First-principles data

compound & space group & case & functional & remark & result & lab value \\
\hline
LaCO & C2/m, no. 12 & La-site Gd, 1 in every 8 substituted & B3LYP & - & calculated largest spacing between adjacent energy levels near the Fermi level 5.006 eV; calculated electronic gap between occupied and empty levels 5.006 eV; net spin magnetic moment per cell 7 μB; maximum site-projected spin moment 6.934 μB & - \\
Pb3SnO6 & R-3 & In substituting for Pb (site 1 of 2), 8.33% In & LDA & doubtful: the moment doesn't fit the electron count, so bands are partly filled on this k-mesh & calculated largest spacing between adjacent energy levels near the Fermi level 0.934 eV; calculated electronic gap between occupied and empty levels 0.000 eV & - \\
rutile TiO$_{2}$ & P4$_{2}$/mnm, no. 136 & Ti-site As, 1 in every 16 substituted & GFN1-xTB (tight binding) & - & calculated largest spacing between adjacent energy levels near the Fermi level 1.675 eV; calculated electronic gap between occupied and empty levels 0.000 eV & undoped TiO2 (rutile, P42/mnm): band gap 3.05 eV (crystalline) \\
Hg$_{2}$Zn$_{3}$Se$_{3}$Te$_{2}$ & Cm, no. 8 & - & HSE12 & - & calculated largest spacing between adjacent energy levels near the Fermi level 1.074 eV; calculated electronic gap between occupied and empty levels 1.074 eV & - \\